compound & symmetry & functional & remark & formation enthalpy [eV per atom] \\
\hline
NaAuBaSe2 & P2/c & revTPSS & doubtful: it includes the strain energy of another functional's geometry & -1.2 \\
Hf2ZnCd & P4/mmm & PET-MAD-S 1.6 (machine-learned potential) & doubtful: it relaxed to a cell whose proportions differ from the given one's by over 8% & -0.1 \\
Cd2ZnSTe2 & Cm & DFT (PBEsol) & - & -0.5 \\
Sc2ZrAlN & P4/mmm & DFT (PBEsol) & - & -1.1 \\
NiRu3Cu8 & P-3m1 & BEEF-vdW & - & 0.1 \\
Ti2Pt2GeSi & P-4m2 & r2SCAN meta-GGA & - & -1.0 \\
CsAsTe2 & R3m & DFT-LDA & - & -0.4 \\
AlYGaSn & Pmmm & vdW-DF3-opt2 & doubtful: it includes the strain energy of another functional's geometry & -0.5 \\
MgCdHg2Se4 & I-42m & PET-OMAD-S+D3(BJ) (machine-learned potential) & - & -0.5 \\
ZrNb3N4 & I4/mmm & DFT-LDA & doubtful: it includes the strain energy of another functional's geometry & -1.6 \\
FeCo2PdN & P4/mmm & MACE-MPA-0 (machine-learned potential) & - & -0.1 \\
CsClI6 & R-3m & DFT-LDA & - & -0.9 \\
ZrS & P4/nmm & PET-MAD-S 1.6 (machine-learned potential) & doubtful: it relaxed to a cell whose proportions differ from the given one's by over 8% & -1.7 \\
MgIn2Se4 & I-4 & r2SCAN+D3(BJ) & doubtful: it includes the strain energy of another functional's geometry & -0.9 \\
Ga2B4As3Sb3 & P3m1 & HSE06 hybrid DFT & doubtful: it includes the strain energy of another functional's geometry & 0.1 \\
Ag2AuTlTiSe4 & P-42m & HSE06 hybrid DFT & - & -0.6 \\
Y2Sc2GaN5 & Immm & PET-OMAD-S (machine-learned potential) & - & -1.5 \\
Ta2W2Co & I4/mmm & r2SCAN+rVV10 & not the ground state & -0.1 \\
Ge2S3 & R-3 & mBEEF & doubtful: it includes the strain energy of another functional's geometry & -0.1 \\
Ta4CO & C2/m & SevenNet-0 (machine-learned potential) & - & -0.9 \\
ZrTa2TiB4 & Pmm2 & DFT-LDA & doubtful: it includes the strain energy of another functional's geometry & -0.8 \\
ScAgGa & Imm2 & MS-B86bl & - & -0.5 \\
SrGe2I6 & C2/m & SCAN & doubtful: it includes the strain energy of another functional's geometry & -1.0 \\
HgGaSe2 & R-3m & DFT (PBEsol) & - & -0.3 \\